reaction Ni(dmap)2* → Ni(CH3N(CH3)CH2C(CH3)O)(dmap)* + H* on Al-terminated NiAl(100), dmap: 1-dimethylamino-2-propoxide; harmonic transition-state theory on optB88-vdW//rev-vdW-DF2 (remark: the same calculation in rev-vdW-DF2 missed its lab check on barriers; the barrier may be too low, as DFT didn't follow the whole path); log10 of the probability of reaction per surface impingement from the gas at 300 °C: 0.0
CH3OH* dissociation into CH3* and OH* on Mo(110) with 1.8 preadsorbed CH2CHCHCH2 per nm², surface cell area 1.12 nm²; harmonic transition-state theory on r2SCAN+rVV10//rev-vdW-DF2 (remark: the same calculation in rev-vdW-DF2 missed its lab check on clean surfaces' barriers; the layer has a lower arrangement that the search missed; any barrier to entering the layer is left out); common logarithm of the reaction probability per surface collision from the gas phase at 300 °C, layer blocking not included: -3.3
the reaction (CH3)3CNH2* → CH3C(CH2)(CH3)NH2* + H* on Ir(111) precovered with 1.9 (EtCp) per nm², 1.61 nm² cell; harmonic transition-state theory on RPBE//rev-vdW-DF2 (remark: any barrier to entering the layer is left out; may be too fast, as any rise to the separated fragments isn't counted); common logarithm of the reaction probability per surface collision from the gas phase at 300 °C, layer blocking not included: -16.7
reaction Cu(hfac)(cod)* → Cu(CF3C(O)CC(CF3)O)(cod)* + H* on Al-terminated θ-CuAl2(001) precovered with 1.6 CH3CH(CH2)CH3 per nm², 1.83 nm² cell, cod: 1,5-cyclooctadiene, hfac: hexafluoroacetylacetonate; harmonic transition-state theory on RPBE//rev-vdW-DF2 (remark: the layer has a lower arrangement that the search missed; the layer rearranges into a lower form than its reference; may be too fast, as any rise to the separated fragments isn't counted); common logarithm of the reaction probability per surface collision from the gas phase at 300 °C, layer blocking not included: -19.5
breakdown of RhCl(PF3)2* into RhCl(PF3)* and PF3* on an Rh(111) surface carrying a preadsorbed B layer of 23.5 atoms per nm², surface cell area 1.57 nm²; harmonic transition-state theory on optB88-vdW//rev-vdW-DF2 (remark: the same calculation in rev-vdW-DF2 missed its lab check on clean surfaces' barriers; the layer has a lower arrangement that the search missed; the barrier may be far too high, as the path may not begin at the reactant's lowest pose; the surface itself rearranges; the search may have missed a lower arrangement of the layer; may be too fast, as any rise to the separated fragments isn't counted); log10 of the probability of reaction per surface impingement from the gas at 300 °C: 0.0
the reaction Ru(C2H5)Cp(CO)2* → Ru(CH3CH)Cp(CO)2* + H* on Ru(10-15) precovered with 8.9 CO per nm², 1.69 nm² cell; harmonic transition-state theory on RPBE//rev-vdW-DF2 (remark: any barrier to entering the layer is left out; may be too fast, as any rise to the separated fragments isn't counted); common logarithm of the reaction probability per surface collision from the gas phase at 300 °C, layer blocking not included: -26.0
reaction SiH3Cl* → SiH2Cl* + H* on Si-terminated IrSi(011) (axes b < a < c) precovered with 4.4 PF3 per nm², surface cell area 1.57 nm²; harmonic transition-state theory on optB88-vdW//rev-vdW-DF2 (remark: the same calculation in rev-vdW-DF2 missed its lab check on clean surfaces' barriers; any barrier to entering the layer is left out); common logarithm of the reaction probability per surface collision from the gas phase at 300 °C, layer blocking not included: -3.6
the reaction H2* → 2 H* on Si-terminated tetragonal WSi2(112) precovered with 14.5 Si per nm², 1.24 nm² cell; harmonic transition-state theory on rev-vdW-DF2 (remark: this method missed its lab check on clean surfaces' barriers; the surface itself rearranges; the layer rearranges into a lower form than its reference; the search may have missed a lower arrangement of the layer); log10 of the probability of reaction per surface impingement from the gas at 300 °C: -4.2